* amorphous multicomponent oxide with In, Ga and Zn cations in a mole ratio of 2:3:1, O atom (bonded to 2 Ga and 1 Zn at 1.84 to 1.94 Å), quenched, defect-free, sample ID 1: r2SCAN with semicore states (remark: such values missed their lab check; a learned potential made the glass) C_Q (e²qQ/h) of ¹⁷O 4.71 MHz
* gas-phase reaction Ti(NMe2)3(OSiMe3) → Ti(NMe2)3 + OSiMe3: CCSD(T)//PBE0-D3(BJ) (remark: not checked against measurements) reaction enthalpy for bond cleavage at 298 K 542.2 kJ/mol
* alpha-gallium oxide, Zn_Ga center, defects of charge -1 at 1×10²⁰ cm⁻³, no scattering by free electrons or holes, mean over crystal directions: HSE06 (partly with r2SCAN force constants) + T-matrix and Boltzmann transport (remark: the same calculation in r2SCAN missed its lab check on dopants that give free carriers) phonon thermal conductivity at 300 K with the defect's mass mismatch but unchanged force constants 14.7 W/(m·K)
* C2H2 adsorbed on bare TiN(100), coverage 0.86 per nm², intact: r2SCAN+rVV10 change in surface work function due to the adsorbate 0.65 eV
* W in place of one Pt atom 4.0 Å below the Si-terminated PtSi(011) surface, axes b < a < c: RPBE on rescaled rev-vdW-DF2 geometries (remark: the same calculation in rev-vdW-DF2 missed its lab check on pure metals) W_Pt defect formation energy with chemical potentials from solid W and solid Pt 1.50 eV
* beta-silicon nitride, (O_i + O_i) complex, charge -1, spin 1/2, about C1 symmetry, nucleus: Si with 1 O at 1.59 Å and 3 N at 1.69 to 1.71 Å, 1.71 Å from the atom with the most spin: PBEsol on HSE06 geometries integrated spin magnetization in the atom's Voronoi volume 0.003 electrons
* 3R-molybdenum disulfide in R3m, Ru_i center: r2SCAN+rVV10 Bader charge on Ru for defect charge state q = +2 0.73 e, Bader charge on Ru for defect charge state q = +1 0.64 e, Bader charge on Ru for defect charge state q = 0 0.55 e, Bader charge on Ru for defect charge state q = -1 0.38 e, Bader charge on Ru for defect charge state q = -2 0.31 e
* Pt grown pseudomorphically on monolayer WSe2: r2SCAN+rVV10 (remark: this method missed its lab check on wetting) ΔE per atom for adding monolayer 1 from unstrained bulk metal (< 0 for wetting) 2.55 eV, incremental formation energy per atom of layer 2 vs. unstrained bulk metal 0.36 eV, incremental formation energy per atom of layer 3 vs. unstrained bulk metal 0.12 eV, change in surface free energy from the first ML at 0 K, with the metal chemical potential set to the bulk metal 4.33 J/m^2, Eb per atom at 1 ML vs. free atoms (positive = bound) 3.56 eV
* free pair of neutral nickel and zinc atoms, ΔE = E_pair − ΣE_atom, lowest electronic state identified: scalar-relativistic Hartree-Fock (remark: not checked against measurements) interaction potential at an internuclear distance of 1.2 Å 38.87 eV, interaction potential at an internuclear distance of 1.3 Å 25.58 eV, interaction potential at an internuclear distance of 1.4 Å 17.34 eV, interaction potential at an internuclear distance of 1.5 Å 11.99 eV, interaction potential at an internuclear distance of 1.6 Å 8.349 eV, interaction potential at an internuclear distance of 1.8 Å 4.452 eV
* otherwise H-passivated Si(001)-2×1 surface, reaction Si2H6(g) → SiH3* + SiH3* (dissociative adsorption; SiH3 goes to the Si atom and SiH3 to the C atom) at the two atoms of one dimer (bare Si and bare C), surface supercell of 2.36 nm²: r2SCAN+rVV10 d(Si–Si) at the TS (bond formed) 2.89 Å, d(Si–C) at the TS (bond formed) 2.14 Å, d(Si–Si) at the TS (bond cleaved) 2.41 Å, minimum possible magnitude of the imaginary frequency at the saddle point 237 cm-1
* gaseous Fe(Me-amd)3, Me-amd: N,N'-dimethylacetamidinato: r2SCAN-D4//PBE0-D3(BJ) (remark: a ground state's spin is unsure) energy of the doublet relative to the sextet -9.9 kJ/mol, energy of the quartet relative to the sextet 35.9 kJ/mol
* molybdenum in Im-3m, Cr on Mo's site at the coherent twin boundary on (112): PBEsol on r2SCAN geometries (remark: not checked against measurements; the guest's magnetic state differs between sites; this method finds another magnetic state) segregation energy at the site closest to the fault plane (negative = bound) 0.098 eV, minimum segregation energy among sites near the fault, negative if attractive -0.060 eV
* freestanding (-111)-oriented monoclinic Hf0.5Zr0.5O2 (P21/c) thin film with a thickness of 3 cation layers, 4 H2O adsorbed on each side of the slab per 44 Å² cell, alternating Hf and Zr cation planes: one-shot HSE06 on r2SCAN+rVV10 orbitals and geometries (remark: not checked against measurements; some molecules are loosely bound and turn easily; sensitive to the arrangement of H) IP − IP_bare (each from the bulk valence band edge and averaged over both faces) -1.64 eV
* Al(CH3)2Cl adsorbed on Al/Ni-terminated NiAl(110) precovered with 8.5 CO per nm², 0.94 nm² cell: RPBE//rev-vdW-DF2 (remark: the same calculation in rev-vdW-DF2 missed its lab check on clean surfaces; it binds differently on the clean surface) E_ads − E_ads(clean surface), positive if weaker 1.20 eV
* freestanding HfO2 membrane with (001) faces and 8 cation layers, derived from the polar oIII polymorph (Pca2_1), polar axis ∥ c, 2 (O → 2 F)/26 Å² on each face, +/− faces defined by as-cut P: one-shot HSE06 on r2SCAN+rVV10 orbitals and geometries (remark: not checked against measurements) parent bulk phase energy with the monoclinic (P21/c) bulk set to zero 71.9 meV per cation
* amorphous oxide of Ga and Zn in the atomic ratio 1:2, O atom (bonded to 1 Ga and 3 Zn; 2.89 Å from the defect) at an O vacancy holding one H (charge +1; as H on metal; the missing O was bonded to 4 Zn; nearest metals Zn at 1.8 Å, Zn at 2.0 Å, Zn at 2.5 Å, Zn at 3.0 Å and Ga at 3.0 Å): HSE06 on r2SCAN geometries (remark: such values missed their lab check; a learned potential made the glass) C_Q (e²qQ/h) of ¹⁷O 1.99 MHz
* the hcp Ru(0001) / about 10 Å of melt-quenched TiN / hcp Ru(0001) junction, the lowest in energy of 3 small samples, listed from the bottom up, close-packed rows parallel: r2SCAN (remark: a learned potential made the glass) Bader charge transfer per unit area, bottom Ru (positive when this Ru donates electrons) -4.5 e/nm², Bader charge transfer per unit area, TiN (positive when the TiN donates electrons) 6.2 e/nm², areal Bader charge density of the top Ru -1.8 e/nm²
* near-interface O vacancy in Si2N2O/Si(001), 0.5 Å into a-Si2N2O from interface 2, 2 Si neighbors, EF = E_VBM(Si), O2 molecule reference: HSE06 (remark: one site in one model; not checked against measurements) E^f (q = 0) 3.78 eV
* methylated amorphous SiO2 (a model of SiOCH), with 2.8 Si-CH3 and 1.4 OH per nm², reaction [C4H11O3Si]* + Ru(tmm)(CO)3 → [C4H11O3Si]Ru(tmm)(CO)2* + CO (Ru(tmm)(CO)3 = tricarbonyl(trimethylenemethane)ruthenium) at a full inhibitor layer of butyltrihydroxysilane (bound by Si(nBu)(OH)3 → SiC4H11O3* + H*; 2.8 per nm²), less one molecule per cell,, 1.45 nm² cell: HSE06-D3(BJ)//r2SCAN+rVV10 (remark: not checked against measurements; one patch of a glass that a learned potential made; the slab may have a lower form) reaction energy to the adsorbed products, relative to the separated reactants 0.71 eV, reaction energy including product desorption, relative to the separated reactants 0.85 eV
* Ru(0001) with a quarter monolayer of atomic oxygen adsorbed at hcp hollows in a (2×2) arrangement, C atom (bonded to 2 H, C and I) of intact adsorbed EtI, surface concentration Γ = 0.99 nm⁻²: r2SCAN+rVV10 bonded C–H distance 1.09 Å, length of the C–C bond 1.50 Å, bonded C–I distance 2.20 Å, vertical distance above the highest heavy atom of the adsorbate-free surface 2.5 Å
* cyclo[CH(CH2CH3)CH2CH2CH2CH2] adsorbed on Ir(211): rev-vdW-DF2 (remark: this method missed its lab check) E_ads (negative if bound) -0.99 eV, formation energy w.r.t. CH4(g) + H2(g) 3.64 eV
* Co(CH2CHCH2)(CO)2 adsorbed on the Co (0001) facet: rev-vdW-DF2 shortest bond between an Co atom of the adsorbate and an Co atom of the surface 2.34 Å, shortest C–Co bond length between adsorbate and surface 1.81 Å, maximum Co-C bond length within the adsorbate 2.36 Å, length of the longest C-C bond within the adsorbed species 1.50 Å, d(Co–O) in the adsorbate 2.04 Å, maximum C-O bond length within the adsorbate 1.24 Å
* NiCl2 (bulk) in R-3m, etch reaction NiCl2(s) + THF(g) → NiCl2(THF)(g): HSE06-D3(BJ)//r2SCAN+rVV10 (remark: only r2SCAN+rVV10 has a lab check's verdict) ΔE_rxn per atom removed (overall reaction) 1.55 eV
* N on O's site with added H near the interface of amorphous Al2O3 on bixbyite In2O3(001), 2.5 Å into the bixbyite In2O3 from interface 1: r2SCAN (remark: one site in one model; the passivant doesn't stay bonded at the defect; its depth differs with its charge; this method missed its lab check) d(O-H), q = +1 0.978 Å, harmonic O–H stretching wavenumber in charge state +1 3496 cm-1, anharmonic O-H stretch wavenumber, charge state +1 3250 cm-1, harmonic ν̃(O–D) for defect charge +1 2545 cm-1, anharmonic O-deuterium stretching vibrational frequency in the +1 charge state 2415 cm-1